Compound  Space group  Functional  Formation energy [eV/atom]
Mg4SeTe3  No. 156  SevenNet-l3i5 (machine-learned potential)  -0.96